DFT results

With ωB97M-V/SMD//B3LYP-D4, we obtain for the first transition state in the aqueous cleavage of the Si-O bond of SiF-O at a corner of the prism Si6O9, on the edge between its two triangles, whose other corners bear H (a cluster model of SiO2) by H3PO4 (3 further explicit waters, etchant at 1 mol/L, associative path; at this point: Si-O forms) a Si(central)–O(leaving) Wiberg index of 0.70, a partial charge on the central Si from IAO population analysis of 1.96 e, an intrinsic atomic orbital (IAO) charge of the departing oxygen of -1.00 e and a Wiberg bond index of the forming Si–O bond of 0.21.

Calculations on the reaction O-H* + (O)2Ta(NMe2)3* → (O)3Ta(NMe2)2* + HNMe2 (later ligand exchange; following O-H* + Ta(NMe2)5 → O-Ta(NMe2)4* + HNMe2 and then O-H* + O-Ta(NMe2)4* → (O)2Ta(NMe2)3* + HNMe2; the grafted Ta is bonded to two O of the surface) on a-SiO2 slab with a surface OH concentration of 4.1 per nm² (1.45 nm² cell) with RPBE//r²SCAN+rVV10 (remark: r2SCAN+rVV10 missed its lab check on barriers; a higher saddle may lie on the way; one patch of a glass that a learned potential made) yield an activation energy of 0.62 eV, an activation barrier for the reverse reaction, starting from the adsorbed products of 0.87 eV and a largest energy rise from any state to any later state along the reaction coordinate, including product desorption of 0.62 eV.

Calculations on Li incorporated on the Zn sublattice paired with F in an interstitial position (Li_Zn–F_i) in InGaZnO4 (P2/m, no. 10) (with its cations ordered, net spin 1 μB at charge -1 and 0 μB at charge -2) with HISS + one-dimensional multiphonon theory with HSE06 coupling (remark: the pair isn't bound at some charges; from an extrapolated curve; near or past the s-wave limit, so it only shows fast capture; depends on where the coupling is taken; such values missed their lab check badly, and real capture can be far faster) yield a direct multiphonon hole capture cross-section at 300 K, charge state -2 of 1.4e-13 cm².

Calculations on zinc blende GaN with Be on 16.7% of the cation sites and Hf on 16.7% of the cation sites (stress-free, one quasi-random Ga32Be8Hf8N48 cell) with DFT-r2SCAN (remark: not checked against measurements; sensitive to the k-mesh or electronic state) yield an energy difference from the wurtzite phase, E − E_wurtzite of 21.9 meV per formula unit.

Calculations on the third intermediate (INT3) in the aqueous NH3 cleavage of the Si-N bond of Si(NH2)3-NH2, a silicon nitride cluster model (3 further explicit waters, etchant at 1 mol/L, associative path; at this point: adduct) with ωB97M-V/SMD//B3LYP-D4 yield a Si(central)–N(leaving) Wiberg index of 0.32, a partial charge on the central Si from IAO population analysis of 1.68 e and an intrinsic atomic orbital (IAO) charge of the departing nitrogen of -0.77 e.

With r²SCAN+rVV10, we obtain for one Mg atom on free-standing monolayer 1T-PtSe2 with one Pt vacancy (where it lands from above) a Bader charge of Mg of 1.35 e and a d_min(Mg–Se) of 2.56 Å.

With RPBE//rev-vdW-DF2, we obtain for the reaction NH2* → NH* + H* on Si-terminated tetragonal WSi2(112) precovered with 7.2 N per nm² (1.24 nm² cell) (remark: not checked against measurements; the surface itself rearranges) a ΔrE for separately adsorbed species of 0.19 eV.

With r²SCAN with semicore states, we obtain for an O atom (bonded to 2 Ga and 2 Zn at 1.89 to 2.16 Å) in Ga-Zn-O in the amorphous phase (Ga:Zn at. ratio 1:1) (defect-free, quenched sample 5) (remark: such values missed their lab check; a learned potential made the glass) a NQCC C_Q for ¹⁷O of -3.61 MHz.

Calculations on Al diffusion along the Σ13 (320)[001] symmetric tilt grain boundary in fcc Cu with DFT-r2SCAN (remark: this method missed its lab check) yield an energy barrier for migration along [001] of the pair formed by Al on a Cu site and a Cu vacancy of 0.72 eV, an energy barrier for migration along [2-30] of the pair formed by Al on a Cu site and a Cu vacancy of 1.32 eV, a migration activation energy Em of interstitial(cy) Al parallel to [001] of 1.01 eV and a migration activation energy Em of interstitial(cy) Al parallel to [2-30] of 1.51 eV.

Calculations on an O atom (bonded to 2 In and 2 Ga; 2.85 Å from the defect) at an O vacancy holding two H (charge 0; as two H on metals; the missing O was bonded to 1 In and 2 Ga; nearest metals Ga at 1.9 Å, Ga at 2.0 Å, In at 2.5 Å, In at 3.1 Å and In at 3.3 Å) in amorphous In-Ga oxide (In:Ga = 2:1) with DFT-r2SCAN (remark: not checked against measurements; a learned potential made the glass; with the core hole its sign may differ) yield an O 1s binding energy shift in the initial-state approximation, relative to the O mean in the pristine film of -0.04 eV and a defect-induced initial-state shift in the O 1s binding energy of the same atom of 0.12 eV.

Calculations on WF6 adsorbed on bare amorphous Al2O3 (coverage 0.90 per nm², intact) with HSE06-D3//r²SCAN+rVV10 (remark: not checked against measurements; partly dissociated, with a bond stretched by over 18%; one small patch, and a learned potential made the glass; at best metastable, as a reacted form is lower in r2SCAN+rVV10) yield an adsorption energy E_ads (negative = exothermic) of -2.42 eV.

With PBE0-D3(BJ)//ωB97X-D3(BJ), we obtain for the gas-phase ligand exchange PtH(CH3)2Cp + AlH3 → PtH2(CH3)Cp + AlH2(CH3) (remark: not checked against measurements) a ΔHTS (298 K, singlet, step 2 of 2, vs. separated reactants) of -29.7 kJ/mol.